Computed values

Ti2Pt2SiGe (P-4m2) was studied in LDA, where its energy of mixing from TiPtGe and TiPtSi in the F-43m structure equals -1.368 meV/atom.